{"compound": "LaB12Sn", "space_group": "No. 123", "method": "MACE-MPA-0 (machine-learned potential)", "elastic constant C44 [GPa]": 49.02}